First-principles data

Pd4Ge (Cmmm), (100) surface, 8.0 Å film; mBEEF; work function: 4.64 eV
La4Zn2In (R-3m), (10-11) surface, 8.9 Å film; BEEF-vdW; work function: 3.06 eV
TaW2MoP4 (P-6m2), (11-20) surface, 4.8 Å film; HISS; work function: 4.69 eV
CaMgBi, (100) film, about 9 Å thick (on the ordered crystal's own axes); DFT-LDA; work function: 3.84 eV